First-principles data

| Formula | Symmetry | System | Method | Elastic strain energy [meV/atom] | Average in-plane normal stress (+ tensile, − compressive) [GPa] |
|---|---|---|---|---|---|
| Al5P3Sb2 | R3m | (10-10) plane strained biaxially by -4.5%, remaining dimensions unchanged | DFT-r2SCAN | 58.53 | -9.342 |
| AgAlTe2 | I-42d | under biaxial strain of +0.8% in the (110) plane | DFT-r2SCAN | 0.943 | 0.611 |